Q: What does HSE06 hybrid DFT give for NaLaTiO4 (P4/nmm)?
A: The lattice parameter along the a axis is 3.749 angstrom and the unit-cell edge length c is 13.10 angstrom.
As measured, NaLaTiO4 (P4/nmm) has a = 3.8 Å.